Crystal & Case & Functional & Remark & Difference in gas-referenced transition-state energy between the covered and clean surfaces (covered − clean) [eV] \\
\hline
reaction Ir(CH2CHCHCH2)(Cp)* → Ir(CH2CHCCH2)(Cp)* + H* on Ir(211) precovered with 5.5 H per nm² & surface cell area 1.82 nm² & optB88-vdW//rev-vdW-DF2 & the same calculation in rev-vdW-DF2 missed its lab check on clean surfaces' barriers; the clean surface was searched harder than the layer; it binds differently on the clean surface & 1.67 \\
reaction N2H4* → 2 NH2* on Rh(111) precovered with 1.9 (MeCp) per nm² & surface cell area 1.57 nm² & optB88-vdW//rev-vdW-DF2 & the same calculation in rev-vdW-DF2 missed its lab check on clean surfaces' barriers; the clean surface's cell may differ in width & 0.38 \\